DFT results

## reaction Al(iPr-amd)Cl2* → Al(iPr-amd)Cl* + Cl* on Al/Co-terminated CoAl(110), iPr-amd: N,N'-diisopropylacetamidinate
optB88-vdW//rev-vdW-DF2 results
remark: this method puts whole depositions too far uphill; the program warned about an electronic state
energy change of the surface reaction, each species adsorbed on its own: -0.70 eV

## otherwise clean GaAs(110) surface, reaction H* + H* → H2(g) (recombinative desorption) at two top atoms that surface each other across a trough (Ga-H and As-H), surface cell area 1.35 nm²
HSE06-D3(BJ)//r²SCAN+rVV10 results
remark: not checked against measurements
energy change of reaction, final state = separated products: -0.18 eV
energy change of reaction up to the adsorbed products: -0.29 eV
desorption energy of the gaseous product: 0.11 eV

## amorphous Si3N4 with surface densities of 4.3 NH2 and 4.3 NH per nm², HfCl4 adsorbed on a full inhibitor layer of methanesulfonic acid (bound by MeSO3H + NH2* → CH3SO3* + NH3; 3.4 per nm²), less one molecule per cell,, 1.16 nm² surface unit cell
transition-state theory on ωB97M-V//r²SCAN+rVV10 results
remark: not checked against measurements; a better pose may have been missed; one patch of a glass that a learned potential made; the slab has a lower form; with estimated vibrations
activation energy for molecular desorption from the Arrhenius equation at 250 °C: 1.36 eV
decadic logarithm of the molecular desorption rate constant in s⁻¹ at 150 °C: 1.9
decadic logarithm of the molecular desorption rate constant in s⁻¹ at 250 °C: 5.1
decadic logarithm of the molecular desorption rate constant in s⁻¹ at 350 °C: 7.2

## wurtzite cadmium(II) selenide [P63mc, #186], substitutional Ta on the Cd site
HSE06 results
remark: a further charge may be stable
highest stable charge q: 3 e
minimum stable charge state: 0.00 e

## In-doped wurtzite Al0.75Sc0.25N with In on 16.7% of cation sites, relaxed lattice parameters and positions (zero stress), one Al28Sc12In8N48 SQS, no configurational averaging
r2SCAN results
static dielectric tensor component ε_11 = ε_22 at constant strain (3 ∥ c): 9.64
κ_33 (static, fixed strain): 12.19

## gas-phase reaction Hf(CH3)2Cp2 + C6H5OH → Hf(OC6H5)(CH3)Cp2 + CH4, second reactant: a molecular model of a phenolic hydroxyl; surface modeled: an oxidised carbon mask, or a resist
r²SCAN-D4//ωB97X-D3(BJ) results
remark: not checked against measurements
activation enthalpy ΔH‡ at 298 K for the singlet pathway from isolated reactants: 14.3 kJ/mol

## Σ21 (541)[-111] symmetric tilt grain boundary in fcc Ag
r2SCAN results
shortest Ag-Ag contact: 2.64 Å

## gas-phase ion-pair dissociation e⁻ + SiH2(C2H4) → SiH(C2H4)⁺ (rearranged) + H⁻ + e⁻
ωB97M-V//ωB97X-D3(BJ) results
remark: not checked against measurements
thermodynamic threshold energy at 0 K: 9.70 eV

## aqueous oxidation of the Si-H bond of Si(BH3⁻)(SiH3)(OH)-H (a cluster model of silicon with boron) by H2O2, single-step oxidation in 1 M etchant, 3 extra water molecules treated explicitly
ωB97M-V/C-PCM//B3LYP-D4 results
remark: this method missed its lab check; B3LYP-D4 and ωB97M-V disagree, so the saddle may be misplaced; probably too high, as this functional overestimates saddles with a long O-O bond
Δ‡G at 25 °C (greatest increase from the reactants or any preceding local minimum): 138.9 kJ/mol
per-bond log10 TST rate (rate in s⁻¹) for 1 M etchant at T = 25 °C: -11.5

## gas-phase dissociation MgHEt → MgEt + H
ωB97M-V//ωB97X-D3(BJ) results
remark: not checked against measurements
bond dissociation energy D_0: 3.00 eV

## formation of Ir(CO)4 and H2 from IrH(CO)4 and a free H atom via gas-phase abstraction
transition-state theory with Eckart tunneling on CCSD(T)//ωB97X-D3(BJ) results
remark: not checked against measurements; strong spin-orbit coupling is left out; its basis overbinds saddles with such heavy atoms, so the barrier is probably too low
log10 k at 100 °C (high-pressure limit, k in cm³ molecule⁻¹ s⁻¹): -10.8
log10 k at 200 °C (high-pressure limit, k in cm³ molecule⁻¹ s⁻¹): -10.7
log10 k at 300 °C (high-pressure limit, k in cm³ molecule⁻¹ s⁻¹): -10.6
log10 k at 400 °C (high-pressure limit, k in cm³ molecule⁻¹ s⁻¹): -10.5

## Mo-Al compound Mo3Al [Pm-3n, #223], O interstitial, another low-energy site, O with 1 Al and 2 Mo neighbors, 1.41 Å from the nearest ideal Al lattice position
r2SCAN results
QTAIM atomic charge q(O): -1.41 e
O Bader volume: 8.7 Å^3

## a-In–Ga–Zn–O with cation ratio In:Ga:Zn = 4:1:1, O atom (bonded to 2 In and 1 Zn; 3.97 Å from the defect) at interstitial H (charge -1; as H on metal; nearest metals In at 1.8 Å, Zn at 2.1 Å, In at 2.6 Å, Zn at 2.8 Å and In at 3.0 Å)
r2SCAN results
remark: not checked against measurements; a learned potential made the glass; usually not the lowest form at this charge; without the cell's charged background, about 0.2 eV higher per unit of positive charge; with the core hole its sign may differ
initial-state O 1s core-level binding energy shift relative to the O average in the defect-free film: 0.05 eV
O 1s BE shift (initial state only, same atom, defective minus pristine): 0.02 eV

## ZrSi2 (zirconium disilicide) [Cmcm, #63], site-exchange disorder, LRO parameter 0.89, ordered = 1, random = 0
LDA on PBEsol geometries results
DOS at E_F: 0.28 states/(eV atom)
E − E_perfect per atom: 0.134 eV/atom

## decomposition of chemisorbed or physisorbed SiH3I to surface-bound SiH2I and H on Si/Ti-terminated Ti5Si3(0001)
RPBE//rev-vdW-DF2 results
remark: its magnetic state may differ from rev-vdW-DF2's; the program warned about an electronic state; the barrier may be too low, as DFT didn't follow the whole path; it probably has a faster way to split
transition-state energy relative to the gas-phase reactant: -1.45 eV

## bare Co(0001), surface Co atom (bonded to 9 Co, and to N of the adsorbate; 0.1 Å above the adsorbate-free surface's top heavy atom) beside intact adsorbed aniline, coverage 1.19 per nm²
RPBE ΔSCF on r²SCAN+rVV10 geometries results
remark: its lab check passed, but had no case like this; its calibration, in a metal, may not carry over; about the mean of a spin-split line
Co 2p3/2 BE (vs. E_F, one-point calibration to experiment): 778.15 eV

## Si0.5Ge0.5(100)-(2×1), with one F on each dimer atom, etch step (*Ge)2(*SiF)GeF + HF(g) → (*Ge)2GeF2 + *SiHF (HF breaking the Ge-Si dimer bond), surface unit cell of 1.22 nm²
ωB97M-V//r²SCAN+rVV10 results
remark: not checked against measurements; one random arrangement of the alloy
reactant adsorption energy before reaction (negative means binding): -0.43 eV
reaction energy from the separated reactants to the product: -0.93 eV

## reaction Mo(N(CH3)2)4* + O* → Mo(CH3NCH2)(N(CH3)2)3* + OH* on Mo(110) precovered with 4.6 O per nm², 1.75 nm² surface supercell
r²SCAN+rVV10//rev-vdW-DF2 results
remark: the same calculation in rev-vdW-DF2 missed its lab check on clean surfaces' barriers; the clean surface's cell may differ in width
transition-state energy relative to that on the clean surface, both referenced to the gas phase: 0.58 eV

## amorphous SiO2 with one OH group to six Si (modelled as Si36O75H6), reaction Si-OH + NH3 → Si-NH2 + H2O of one molecule with one Si-OH bond, lowest found in a search over such bonds
r²SCAN+rVV10 results
remark: barely checked against measurements; the glass is a bond-switching model; probably about 0.2 eV too low, to judge by coupled cluster on molecules
barrier height ΔE‡ relative to the infinitely separated molecule and glass: 0.81 eV

## tellurobismuthite (dibismuth tritelluride), substitutional F on the Te site, site 3a, first shell 6 × Bi at 3.27 Å on average, μ_i = μ_i(elemental)
rev-vdW-DF2 with HSE06 band edges results
remark: not checked against measurements
energy of defect formation with the Fermi level at the gap centre: -1.96 eV
thermodynamically stable charge state at E_F = E_VBM + E_g/2: 1 e

## amorphous SiO2 with 4.1 OH per nm², reaction C2H2N3* + H* → triazole at a full inhibitor layer of 1,2,4-triazole (bound by triazole + OH* → C2H2N3* + H2O; 3.4 per nm²), 1.45 nm² cell
transition-state theory on rev-vdW-DF2//r²SCAN+rVV10 results
remark: r2SCAN+rVV10 missed its lab check on layers' densities and losses; a lower path may exist; one patch of a glass that a learned potential made; the adsorbed product is no minimum; the loss may only thin the layer; the products lie above the transition state; the slab has a lower form
log10(r_net / s⁻¹) per site at 150 °C, competing reactions neglected: -3.6
log10(r_net / s⁻¹) per site at 250 °C, competing reactions neglected: 0.4
log10(r_net / s⁻¹) per site at 350 °C, competing reactions neglected: 3.2
log10(r_net / s⁻¹) per site at 450 °C, competing reactions neglected: 5.1

## a-In–Ga–Zn–O with cation ratio In:Ga:Zn = 4:2:3, O atom (bonded to 1 In, 1 Ga and 2 Zn; to 1 In, 1 Ga and 1 Zn without the defect; 3.01 Å from the defect) at interstitial H (charge +1; as a hydroxyl; nearest metals Zn at 2.4 Å, Zn at 2.5 Å, Zn at 2.6 Å, In at 2.8 Å and In at 3.6 Å)
HSE06 on r²SCAN geometries results
remark: such values missed their lab check; a learned potential made the glass; includes a lasting rearrangement of the glass
electric quadrupole coupling constant C_Q of the O-17 nucleus: 2.84 MHz

## rutile TiO2 supercell (8 formula units) with 2 P substituting for Ti and 2 N for O, lowest-energy configuration in the search, zero-stress geometry, symmetry C2, a ≤ b along the parent rutile axes
LDA results
remark: the same calculation in r2SCAN+rVV10 missed its lab check; the rutile cell is partly reconstructed; the cell is polar, so this may be a frozen ferroelectric's response; undoped rutile TiO2 comes out much too soft
soft-mode frequency (E ∥ a): 128 cm-1
frequency of the b-polarised soft phonon: 128 cm-1
soft-mode wavenumber along c: 138 cm-1
soft-mode share of the a-axis lattice permittivity: 0.19
relative contribution of the soft mode to the lattice dielectric constant along b: 0.19
soft-mode share of the c-axis lattice permittivity: 0.27

## CHCCH adsorbed on Ni/Si-terminated NiSi(111) precovered with 10.4 Si per nm², 1.16 nm² cell
rev-vdW-DF2 results
remark: this method missed its lab check on clean surfaces; the surface itself rearranges
formation energy w.r.t. CH4(g) + H2(g): 3.32 eV
change in adsorption energy relative to the clean surface (positive = weaker binding): 0.09 eV